According to harmonic transition-state theory on RPBE//rev-vdW-DF2, the elementary step (CH3)2NNH2* → CH3N(CH2)NH2* + H* on EtCp-covered Mo(110) (2.3 EtCp nm⁻²) (1.75 nm² surface supercell) (remark: may be too fast, as any rise to the separated fragments isn't counted; the reactant is unbound in this method, so this means little) has a log10(kf/s⁻¹) at 200 °C of -3.8, a log10(kf/s⁻¹) at 300 °C of -1.0 and a log10(kf/s⁻¹) at 400 °C of 0.9.

According to harmonic transition-state theory on RPBE//rev-vdW-DF2, HCHO* → HCO* + H* on acac-precovered Ir(111) (3.1 acac/nm²) (1.61 nm² cell, acac: acetylacetonate) (remark: the layer rearranges into a higher form than its reference, and a lower one may exist; the layer has a lower arrangement that the search missed; the search may have missed a lower arrangement of the layer; the saddle is mainly another motion than the bond's breaking; the reactant is unbound in this method, so this means little) has a log10(kf/s⁻¹) at 200 °C of 12.1, a log10(kf/s⁻¹) at 300 °C of 12.2 and a log10(kf/s⁻¹) at 400 °C of 12.3.